DFT results

Calculations on C5H4N2O3Te2 (P-1) with HSE06+D3(BJ) (remark: doubtful) yield a hole mass (harmonic mean over directions) of 2.066 m_e.

With PBEsol+U, we obtain for ZnSnAsP (I212121) a hole mass (harmonic mean over directions) of 0.102 m_e.

Calculations on C14H8Hg2I4S6 (P-1) (biaxially strained by +1.5% in the (001) plane) with r2SCAN+D3(BJ) (remark: doubtful) yield a hole mass (harmonic mean over directions) of 2.081 m_e.

Calculations on Si2H4O2SSe (Pc) (at 3 GPa) with LDA yield a hole mass (harmonic mean over directions) of 2.388 m_e.

Calculations on Li2HSbS4 (P1) with PBEsol (remark: doubtful) yield a hole mass (harmonic mean over directions) of 1.636 m_e.

With r2SCAN, we obtain for Sr3Ca3HfO8 (C2/m) (under uniaxial strain of +1% in the [001] direction) (remark: doubtful) a hole mass (harmonic mean over directions) of 1.216 m_e.

With r2SCAN, we obtain for Sr2AlNbO6 (Fm-3m) (+1.5% biaxial strain in the (111) plane) (remark: doubtful: the result may have an error that comes from the set-up or the analysis) a hole mass (harmonic mean over directions) of 1.262 m_e.

Calculations on α-AgGaO2 (R-3m) (+1.6% uniaxial strain along [0001], other dimensions held) with TASK (remark: doubtful) yield a hole mass (harmonic mean over directions) of 0.758 m_e.

With LDA, we obtain for NaTlZn2P2 (P-3m1) (remark: doubtful) a hole mass (harmonic mean over directions) of 0.206 m_e.

With LDA, we obtain for ordered Al0.75Ga0.25O (C2) (biaxially strained by -2% in the (001) plane) a hole mass (harmonic mean over directions) of 1.062 m_e.

Calculations on CaB2O4 (Cccm) with r2SCAN (remark: doubtful) yield a hole mass (harmonic mean over directions) of 1.374 m_e.

Calculations on Xe (Fm-3m) (under an applied pressure of 4 GPa) with GAM yield a hole mass (harmonic mean over directions) of 0.849 m_e.

With r2SCAN, we obtain for ScZrTaO6 (P42nm) a hole mass (harmonic mean over directions) of 2.029 m_e.

With r2SCAN+D3(BJ), we obtain for Ca3La3As2PS3 (Cm) a hole mass (harmonic mean over directions) of 0.664 m_e.

Calculations on fcc Kr with LDA (remark: doubtful) yield a hole mass (harmonic mean over directions) of 1.356 m_e.

With r2SCAN, we obtain for Sc3AlO6 (R3) (under an applied pressure of 9 GPa) (remark: doubtful) a hole mass (harmonic mean over directions) of 1.329 m_e.

Calculations on In7GaSe4S4 (P3m1) (at 0.5 GPa) with rev-vdW-DF2 yield a hole mass (harmonic mean over directions) of 0.174 m_e.

Calculations on Zr3HfO8 (Pmm2) (+4.5% shear strain between [100] and [010]) with rev-vdW-DF2 (remark: doubtful) yield a hole mass (harmonic mean over directions) of 1.118 m_e.

With WC, we obtain for LiSbF6 (Fm-3m) (remark: doubtful) a hole mass (harmonic mean over directions) of 3.276 m_e.

Calculations on Zn3P2O8 (P-1) (uniaxial [010] strain of -2.25%, laterally clamped) with N12 yield a hole mass (harmonic mean over directions) of 2.014 m_e.

With LDA, we obtain for C7H8S (P21) (biaxially strained by +3.6% in the (010) plane) a hole mass (harmonic mean over directions) of 5.093 m_e.

Calculations on LuScB2O6 (R-3) with r2SCAN yield a hole mass (harmonic mean over directions) of 1.462 m_e.

Calculations on Ta2O5 (C2/m) with r2SCAN (remark: doubtful: it relaxed to a cell whose proportions differ from the given one's by over 8%) yield a hole mass (harmonic mean over directions) of 1.270 m_e.

Calculations on C8H6N2S6 (P21/c) (under an applied pressure of 0.5 GPa) with rVV10 yield a hole mass (harmonic mean over directions) of 0.902 m_e.